Relaxed structures from a DFT study of Al(C2H5)2 adsorbed on Al/Ru-terminated RuAl(110)

They can include metastable forms and reference structures, such as a clean host or a free molecule. Learned potentials proposed many of the starting structures, and made any amorphous part.

A slab (Al33C4H10Ru32), relaxed in rev-vdW-DF2 with the first 32 atoms held:
79
Lattice="10.3674 0 0 -3.4558 9.7744 0 0 0 25" pbc="T T F"
Ru 0.864 1.222 6
Al 3.456 1.222 6
Ru 6.048 1.222 6
Al 8.639 1.222 6
Al 0 3.665 6
Ru 2.592 3.665 6
Al 5.184 3.665 6
Ru 7.776 3.665 6
Ru -0.864 6.109 6
Al 1.728 6.109 6
Ru 4.32 6.109 6
Al 6.912 6.109 6
Al -1.728 8.553 6
Ru 0.864 8.553 6
Al 3.456 8.553 6
Ru 6.048 8.553 6
Al 0 0 8.116
Ru 2.592 0 8.116
Al 5.184 0 8.116
Ru 7.776 0 8.116
Ru -0.864 2.444 8.116
Al 1.728 2.444 8.116
Ru 4.32 2.444 8.116
Al 6.912 2.444 8.116
Al -1.728 4.887 8.116
Ru 0.864 4.887 8.116
Al 3.456 4.887 8.116
Ru 6.048 4.887 8.116
Ru -2.592 7.331 8.116
Al 0 7.331 8.116
Ru 2.592 7.331 8.116
Al 5.184 7.331 8.116
Ru 0.863 1.223 10.216
Al 3.467 1.238 10.162
Ru 6.048 1.217 10.204
Al 8.635 1.226 10.2
Al -0.007 3.67 10.215
Ru 2.587 3.664 10.209
Al 5.178 3.659 10.232
Ru 7.761 3.672 10.21
Ru -0.87 6.122 10.218
Al 1.733 6.106 10.201
Ru 4.33 6.097 10.208
Al 6.918 6.119 10.247
Al 3.461 8.547 10.215
Ru 0.865 8.551 10.219
Ru 6.061 8.55 10.22
Al -1.736 8.541 10.25
Ru 7.791 0.029 12.295
Ru 2.647 0.071 12.293
Ru 4.266 2.371 12.299
Ru 9.471 2.423 12.293
Al 6.866 2.451 12.327
Al -1.684 4.868 12.303
Ru 0.886 4.91 12.299
Al 3.481 4.854 12.336
Ru 6.048 4.893 12.338
Al -0.032 7.341 12.318
Ru 2.579 7.296 12.297
Al 5.14 7.357 12.307
Al 1.778 9.741 12.35
Al -3.431 9.757 12.314
Al 1.676 2.474 12.352
Ru 7.721 7.265 12.565
H 5.823 5.042 14.261
Al -1.618 8.688 14.281
C 7.182 6.794 14.709
H 7.497 4.621 14.881
C 6.692 5.366 14.933
H 6.385 7.485 15.032
H -2.381 6.919 15.466
H 3.863 0.729 15.874
H 2.318 1.583 15.923
H 6.204 5.25 15.922
C -1.322 9.186 16.172
C 2.876 0.742 16.362
H -0.765 8.361 16.654
H -2.306 9.214 16.675
H 3.035 0.97 17.428

A slab (Al33C4H10Ru32), relaxed in rev-vdW-DF2 with the first 32 atoms held:
79
Lattice="10.3674 0 0 -3.4558 9.7744 0 0 0 25" pbc="T T F"
Ru 0.864 1.222 6
Al 3.456 1.222 6
Ru 6.048 1.222 6
Al 8.639 1.222 6
Al 0 3.665 6
Ru 2.592 3.665 6
Al 5.184 3.665 6
Ru 7.776 3.665 6
Ru -0.864 6.109 6
Al 1.728 6.109 6
Ru 4.32 6.109 6
Al 6.912 6.109 6
Al -1.728 8.553 6
Ru 0.864 8.553 6
Al 3.456 8.553 6
Ru 6.048 8.553 6
Al 0 0 8.116
Ru 2.592 0 8.116
Al 5.184 0 8.116
Ru 7.776 0 8.116
Ru -0.864 2.444 8.116
Al 1.728 2.444 8.116
Ru 4.32 2.444 8.116
Al 6.912 2.444 8.116
Al -1.728 4.887 8.116
Ru 0.864 4.887 8.116
Al 3.456 4.887 8.116
Ru 6.048 4.887 8.116
Ru -2.592 7.331 8.116
Al 0 7.331 8.116
Ru 2.592 7.331 8.116
Al 5.184 7.331 8.116
Ru 0.874 1.205 10.204
Al 3.472 1.244 10.23
Ru 6.046 1.226 10.217
Al 8.646 1.227 10.207
Al 0 3.651 10.216
Ru 2.595 3.668 10.218
Ru 7.772 3.67 10.213
Ru -0.854 6.098 10.205
Al 1.732 6.119 10.207
Ru 4.325 6.108 10.212
Al 6.926 6.13 10.175
Al -1.742 8.532 10.216
Al 3.443 8.55 10.218
Ru 0.846 8.558 10.209
Ru 6.035 8.558 10.207
Al 5.17 3.647 10.261
Ru 7.791 0.017 12.294
Al 1.703 2.449 12.306
Ru 9.501 2.412 12.31
Al 6.895 2.456 12.303
Al -1.685 4.858 12.342
Ru 0.877 4.904 12.291
Al 3.481 4.882 12.309
Ru 6.098 4.955 12.301
Al -0.03 7.33 12.342
Ru 2.566 7.318 12.311
Ru 7.742 7.279 12.314
Al 5.145 7.36 12.344
Al -3.441 9.744 12.342
Ru -0.871 9.756 12.273
Al 1.75 9.76 12.32
Ru 4.28 2.402 12.524
Al 5.286 3.742 14.312
H 3.583 1.064 14.624
C 3.919 2.093 14.824
H 1.848 2.758 15.027
H 7.109 6.09 15.425
H 4.773 1.915 15.514
C 2.806 2.854 15.563
H 2.988 3.942 15.649
H 5.494 6.5 16.013
C 5.94 4.354 16.083
C 6.351 5.829 16.182
H 6.81 3.704 16.299
H 2.665 2.466 16.586
H 5.184 4.108 16.848
H 6.77 6.07 17.172

A slab (Al33C4H10Ru32), relaxed in rev-vdW-DF2 with the first 32 atoms held:
79
Lattice="10.3674 0 0 -3.4558 9.7744 0 0 0 25" pbc="T T F"
Ru 0.864 1.222 6
Al 3.456 1.222 6
Ru 6.048 1.222 6
Al 8.639 1.222 6
Al 0 3.665 6
Ru 2.592 3.665 6
Al 5.184 3.665 6
Ru 7.776 3.665 6
Ru -0.864 6.109 6
Al 1.728 6.109 6
Ru 4.32 6.109 6
Al 6.912 6.109 6
Al -1.728 8.553 6
Ru 0.864 8.553 6
Al 3.456 8.553 6
Ru 6.048 8.553 6
Al 0 0 8.116
Ru 2.592 0 8.116
Al 5.184 0 8.116
Ru 7.776 0 8.116
Ru -0.864 2.444 8.116
Al 1.728 2.444 8.116
Ru 4.32 2.444 8.116
Al 6.912 2.444 8.116
Al -1.728 4.887 8.116
Ru 0.864 4.887 8.116
Al 3.456 4.887 8.116
Ru 6.048 4.887 8.116
Ru -2.592 7.331 8.116
Al 0 7.331 8.116
Ru 2.592 7.331 8.116
Al 5.184 7.331 8.116
Ru 0.874 1.21 10.207
Al 3.463 1.232 10.246
Ru 6.041 1.233 10.215
Al 8.645 1.219 10.202
Al 0.006 3.659 10.216
Ru 2.607 3.665 10.222
Ru 7.777 3.666 10.217
Ru -0.864 6.104 10.203
Al 1.724 6.113 10.2
Ru 4.318 6.109 10.217
Al 6.921 6.124 10.164
Al -1.732 8.547 10.231
Ru 0.851 8.559 10.21
Al 3.45 8.556 10.216
Ru 6.043 8.552 10.21
Al 5.177 3.654 10.254
Ru 2.595 0.004 12.336
Ru 7.799 0.021 12.3
Al 6.881 2.449 12.305
Ru 9.492 2.409 12.298
Al 1.683 2.468 12.305
Al -1.678 4.855 12.349
Ru 0.881 4.917 12.294
Al 3.486 4.87 12.323
Ru 6.104 4.961 12.302
Al -0.044 7.338 12.327
Ru 2.561 7.309 12.294
Ru 7.724 7.261 12.297
Al -3.429 9.743 12.337
Al 1.772 9.755 12.304
Al 5.133 7.362 12.353
Ru 4.264 2.377 12.562
H 2.398 0.116 14.267
Al 5.341 3.751 14.28
C 3.655 1.947 14.698
C 3.235 0.5 14.946
H 0.621 9.571 14.918
H 2.805 2.603 14.953
H 4.399 2.146 15.499
H 2.739 0.382 15.93
H 7.805 2.942 15.96
C 5.917 4.051 16.149
H 6.39 5.046 16.181
H 6.471 1.962 16.591
C 6.914 2.972 16.608
H 5.047 4.096 16.826
H 7.265 3.152 17.637

A slab (Al33C4H10Ru32), relaxed in rev-vdW-DF2 with the first 32 atoms held:
79
Lattice="10.3674 0 0 -3.4558 9.7744 0 0 0 25" pbc="T T F"
Ru 0.864 1.222 6
Al 3.456 1.222 6
Ru 6.048 1.222 6
Al 8.639 1.222 6
Al 0 3.665 6
Ru 2.592 3.665 6
Al 5.184 3.665 6
Ru 7.776 3.665 6
Ru -0.864 6.109 6
Al 1.728 6.109 6
Ru 4.32 6.109 6
Al 6.912 6.109 6
Al -1.728 8.553 6
Ru 0.864 8.553 6
Al 3.456 8.553 6
Ru 6.048 8.553 6
Al 0 0 8.116
Ru 2.592 0 8.116
Al 5.184 0 8.116
Ru 7.776 0 8.116
Ru -0.864 2.444 8.116
Al 1.728 2.444 8.116
Ru 4.32 2.444 8.116
Al 6.912 2.444 8.116
Al -1.728 4.887 8.116
Ru 0.864 4.887 8.116
Al 3.456 4.887 8.116
Ru 6.048 4.887 8.116
Ru -2.592 7.331 8.116
Al 0 7.331 8.116
Ru 2.592 7.331 8.116
Al 5.184 7.331 8.116
Ru 0.876 1.216 10.205
Al 3.469 1.226 10.216
Ru 6.066 1.218 10.204
Al 8.654 1.241 10.217
Al -0.014 3.646 10.176
Ru 2.586 3.666 10.212
Al 5.181 3.658 10.207
Ru 7.767 3.675 10.208
Ru -0.862 6.105 10.213
Ru 4.316 6.11 10.217
Al 6.911 6.122 10.218
Al -1.735 8.546 10.207
Ru 0.863 8.547 10.218
Al 3.441 8.531 10.23
Ru 6.037 8.567 10.209
Al 1.74 6.126 10.261
Al -0.01 0.029 12.342
Al 5.168 0.021 12.303
Ru 7.79 0.013 12.275
Al 1.768 2.412 12.339
Al 6.943 2.439 12.343
Ru -0.828 2.493 12.313
Ru 4.347 2.456 12.31
Ru 0.818 4.819 12.305
Al 3.442 4.897 12.3
Ru 6.039 4.868 12.295
Al 8.601 4.914 12.347
Al 0.016 7.308 12.312
Al 5.207 7.315 12.319
Ru -2.587 7.36 12.31
Ru -0.876 9.756 12.291
Ru 2.62 7.383 12.52
Al 1.723 5.979 14.314
H 3.606 8.569 14.59
C 2.793 7.857 14.808
H 1.373 9.502 15.034
H 0.372 3.327 15.443
H 3.302 7.136 15.481
C 1.681 8.592 15.575
H 0.757 8 15.706
H 2.098 3.141 15.772
C 1.184 3.654 16.112
C 1.346 5.18 16.095
H 0.423 5.659 16.468
H 2.019 8.89 16.581
H 2.147 5.492 16.789
H 0.954 3.281 17.124

A slab (Al33C4H10Ru32), relaxed in rev-vdW-DF2 with the first 32 atoms held:
79
Lattice="10.3674 0 0 -3.4558 9.7744 0 0 0 25" pbc="T T F"
Ru 0.864 1.222 6
Al 3.456 1.222 6
Ru 6.048 1.222 6
Al 8.639 1.222 6
Al 0 3.665 6
Ru 2.592 3.665 6
Al 5.184 3.665 6
Ru 7.776 3.665 6
Ru -0.864 6.109 6
Al 1.728 6.109 6
Ru 4.32 6.109 6
Al 6.912 6.109 6
Al -1.728 8.553 6
Ru 0.864 8.553 6
Al 3.456 8.553 6
Ru 6.048 8.553 6
Al 0 0 8.116
Ru 2.592 0 8.116
Al 5.184 0 8.116
Ru 7.776 0 8.116
Ru -0.864 2.444 8.116
Al 1.728 2.444 8.116
Ru 4.32 2.444 8.116
Al 6.912 2.444 8.116
Al -1.728 4.887 8.116
Ru 0.864 4.887 8.116
Al 3.456 4.887 8.116
Ru 6.048 4.887 8.116
Ru -2.592 7.331 8.116
Al 0 7.331 8.116
Ru 2.592 7.331 8.116
Al 5.184 7.331 8.116
Ru 0.864 1.216 10.204
Al 3.452 1.225 10.2
Ru 6.047 1.223 10.216
Al 8.651 1.238 10.162
Al -0.005 3.659 10.232
Ru 2.578 3.672 10.21
Al 5.177 3.67 10.215
Ru 7.771 3.664 10.209
Ru -0.854 6.097 10.208
Al 1.735 6.119 10.247
Ru 4.314 6.122 10.218
Al 6.917 6.106 10.201
Al -1.722 8.546 10.215
Ru 0.878 8.55 10.22
Ru 6.049 8.551 10.219
Al 3.448 8.54 10.25
Ru 2.607 0.029 12.295
Ru 7.831 0.071 12.293
Ru 4.288 2.423 12.293
Ru 9.45 2.371 12.299
Al 1.683 2.451 12.327
Al -1.702 4.854 12.336
Ru 0.864 4.892 12.338
Al 3.5 4.867 12.303
Ru 6.071 4.91 12.299
Al 5.152 7.341 12.319
Ru 7.763 7.296 12.297
Al -0.044 7.356 12.307
Al 1.753 9.757 12.313
Al 6.86 2.474 12.352
Al -3.406 9.741 12.35
Ru 2.538 7.264 12.566
H 0.64 5.041 14.262
Al 3.564 8.691 14.281
C 2.006 6.789 14.71
H 2.314 4.615 14.877
C 1.512 5.361 14.933
H 1.211 7.481 15.038
H 2.814 6.909 15.463
H 9 0.784 15.866
H 7.433 1.595 15.929
H 1.026 5.245 15.922
C 3.852 9.193 16.172
C 8.016 0.768 16.361
H 4.433 8.382 16.649
H 2.87 9.194 16.679
H 8.176 0.997 17.427
